When SrTbAuTe₃ (No. 63) is calculated with r2SCAN+rVV10, the mean energy of the filled tellurium 5p states measured from the valence band edge is -2.78 eV.
We ran r2SCAN+rVV10 on CsLaMgSe3 (Cmcm) and found that its mean energy of the filled selenium 4p states measured from the valence band edge is -1.21 eV.